DFT results

| formula | symmetry | method | plasma energy [eV] | vF,rms [×10⁵ m/s] | ρλ [×10⁻¹⁶ Ω m²] | minimum plasma energy ħω_p [eV] | ωp,max [eV] | resistivity scaling figure of merit ρλ for the best axis [×10⁻¹⁶ Ω m²] |
|---|---|---|---|---|---|---|---|---|
| MnNi2Pt9 | P4/mmm, no. 123 | r²SCAN | 5.30 | 4.13 | 8.21 | 4.63 | 5.61 | 7.35 |
| RaFeAsO | P4/nmm, no. 129 | r²SCAN | 1.72 | 1.93 | 36.8 | 0.17 | 2.10 | 24.7 |
| Ca2Al | I4/mmm, no. 139 | r²SCAN | 3.72 | 6.57 | 24.6 | 2.71 | 4.14 | 20.5 |
| BaCa2LaNi | P4/mmm, no. 123 | r²SCAN | 1.97 | 2.92 | 39.9 | 1.94 | 2.04 | 35.5 |
| Sr3GaAl | Pmmn, no. 59 | r²SCAN | 1.88 | 3.44 | 52.7 | 1.24 | 2.16 | 37.0 |
| Ca3Ga2 | P4/mbm, no. 127 | r²SCAN | 3.55 | 4.43 | 19.4 | 2.35 | 5.18 | 10.8 |
| La6SiP4 | Cmcm, no. 63 | r2SCAN+rVV10 | 1.80 | 3.37 | 56.3 | 0.34 | 2.30 | 33.2 |
| LaY2Al | Immm, no. 71 | r²SCAN | 2.64 | 2.81 | 21.4 | 2.21 | 3.33 | 14.6 |
| K2EuCuCl6 | P-1, no. 2 | r2SCAN+U+rVV10 | 0.60 | 0.92 | 144 | 0.12 | 0.83 | 81.3 |
| La3AgO | Cmcm, no. 63 | r2SCAN+rVV10 | 1.77 | 2.26 | 39.2 | 1.54 | 2.13 | 26.3 |
| Sr6PdN | C2/m, no. 12 | r2SCAN+rVV10 | 1.63 | 2.62 | 51.9 | 1.50 | 1.70 | 45.9 |
| Ba8PtS3I4 | R-3m, no. 166 | r2SCAN+rVV10 | 1.26 | 2.26 | 77.7 | 0.78 | 1.44 | 60.1 |
| La4IrZn3 | P4/mmm, no. 123 | r²SCAN | 3.54 | 3.79 | 16.1 | 2.88 | 3.82 | 13.8 |
| Sr6Ga2Sn | Immm, no. 71 | r²SCAN | 1.78 | 2.75 | 54.7 | 0.84 | 2.62 | 37.9 |
| Y2MgCo9 | R3m | r²SCAN | 3.14 | 2.85 | 17.7 | 3.13 | 3.14 | 16.2 |
| Ba3Ge2 | P4/mbm, no. 127 | r²SCAN | 2.14 | 3.02 | 34.7 | 1.52 | 2.39 | 29.0 |